DFT results

Al at the Cd position (AlCd) (site 4 of 4) in Cd4MgTe6Zn (space group No. 8) (1 out of 12) was studied in PBE, where its lattice constant a equals 15.29 Å, its lattice constant b equals 4.616 Å, its lattice constant c equals 13.05 Å, its mean distance from the doped site to its 4 nearest neighbours equals 2.709 Å and its change in volume per atom equals -0.105 %.
F at the O position (F_O) in vanadium(IV) oxide(R) (with 12.5% fluorine) was studied in PBEsol, where its lattice constant a equals 4.560 Å, its lattice constant c equals 2.848 Å, its mean distance from the doped site to its 3 nearest neighbours equals 2.095 Å and its change in volume per atom equals 2.663 %.
Within PBE, dihafnium sulfide (space group No. 194) is found to have a lattice constant a of 3.387 Å and a lattice constant c of 11.81 Å. Experiment gives it a = 3.37, c = 11.79 Å (anti-2Ha-NbS2 type).
indium monobismuthide (space group No. 129) was studied in PBEsol, where its lattice constant a equals 4.897 Å, its lattice constant c equals 4.871 Å, its density equals 9.206 g/cm³, its mean distance to the nearest neighbour equals 3.131 Å and its shortest distance between two atoms equals 3.131 Å. Experimentally, it has a = 5.015, c = 4.781 Å.
Rb at the Ba position (RbBa) in rhombohedral barium metatitanate (biaxial ε∥ = -1% on (0001), doping level 1/7) was studied in PBE, where its lattice constant a equals 5.691 Å, its lattice constant c equals 7.109 Å, its mean distance from the doped site to its 12 nearest neighbours equals 2.903 Å and its change in volume per atom equals -0.087 %.
MgZnSe2 (space group R3m) was studied in LDA, where its lattice constant a equals 4.029 Å, its lattice constant c equals 19.90 Å, its density equals 4.409 g/cm³, its mean distance to the nearest neighbour equals 2.440 Å and its shortest distance between two atoms equals 2.406 Å.
HfSi2Zr (space group No. 11) was studied in PBE, where its lattice constant a equals 5.284 Å, its lattice constant b equals 3.797 Å, its lattice constant c equals 6.957 Å, its density equals 7.753 g/cm³, its mean distance to the nearest neighbour equals 2.600 Å and its β of the conventional cell equals 90.18 °.
HfS4Ti (space group No. 22) was studied in PBE, where its lattice constant a equals 7.008 Å, its lattice constant b equals 7.017 Å, its lattice constant c equals 10.88 Å, its density equals 4.404 g/cm³, its mean distance to the nearest neighbour equals 2.448 Å and its mean distance from Hf to its 6 nearest neighbours equals 2.507 Å.